{"formula": "dissociation of adsorbed HI into adsorbed H and I on Ru(0001)", "xc": "RPBE//rev-vdW-DF2", "remark": "not checked against measurements", "reaction energy for separately adsorbed reactants and products [eV]": -2.24}